Computed values

Compound	System	Functional	Remark	Result
Si(100)-(2×1):H with one H per dimer atom	reaction SiH3(NSi2H6) → SiH3* + NSi2H6* (opening one of the surface's Si-Si bonds), 1.18 nm² cell	ωB97M-V//r²SCAN+rVV10	r2SCAN+rVV10 missed its lab check on barriers	activation barrier from the adsorbed state 1.89 eV; ETS − E(separated reactants) 1.30 eV
(101) surface of α-cristobalite SiO2 with a single-silanol density of 4.9 nm⁻²	etch step (*O)3Zr(OH) + HCl(g) → (*O)3ZrCl + H2O(g) (HCl replacing OH; Zr in place of the reacting Si atom), 1.63 nm² cell	RPBE//r²SCAN+rVV10	r2SCAN+rVV10 missed its lab check on barriers; a higher saddle may lie on the way; the saddle covers only a later part of the step; the saddle may be that of another motion	activation barrier with respect to the path's initial configuration 0.17 eV; relative TS energy (separated reactants = 0) -0.61 eV; overall activation barrier including desorption (largest uphill energy difference from any state to a later one) 0.33 eV